Within DFT-r2SCAN, K$_{2}$ZnSnTe$_{4}$ (potassium zinc tin telluride) (space group I$\bar{4}$2m) (remark: doubtful) is found to have a static dielectric constant of 11.0.

Within DFT-PBEsol, KRb2InCl6 (space group R-3) (on the lattice of Cs2KInCl6) is found to have a static dielectric constant of 6.9.